Simulation summary

According to PBEsol, the (110) surface of Ti2FeIr in P4/mmm (8.4 Å film) has a density of states within about 0.2 eV of the Fermi level of 0.540 states/eV per atom and a largest spin moment on one atom of 0.000 μB.
According to optB88-vdW, the (100) surface of Zr2FeSi2 in P4/mbm (6.1 Å film) has a density of states within about 0.2 eV of the Fermi level of 0.833 states/eV per atom.
At the TM level, hexagonal C40 TiSi2 shows a density of states within about 0.2 eV of the Fermi level of 0.407 states/eV per atom.
At the r2SCAN level, a (100)-oriented surface of Y4InSe3 in I4/mmm, #139 (5.8 Å film) (remark: doubtful) shows a density of states within about 0.2 eV of the Fermi level of 0.448 states/eV per atom.
At the SOGGA level, a (110)-oriented slab of Ni2AgSi (about 8 Å thick (on the ordered crystal's own axes), with Zn for the outermost Ag) shows a density of states within about 0.2 eV of the Fermi level of 0.476 states/eV per atom.
According to HSE12s, the (101) surface of Zr4CoGa in P4/mcc (8.3 Å film) has a density of states within about 0.2 eV of the Fermi level of 0.906 states/eV per atom.
According to r2SCAN+rVV10, a (001)-oriented surface of Mn2Zn5 in C2/c, #15 (10.2 Å film) (remark: not the ground state) has a density of states within about 0.2 eV of the Fermi level of 0.447 states/eV per atom, a spin polarisation near the Fermi level of -33.93 % and a largest spin moment on one atom of 4.306 μB.
According to WC, the (11-20) surface of Ba2PdGe in R3m (6.7 Å film) has a density of states within about 0.2 eV of the Fermi level of 0.841 states/eV per atom.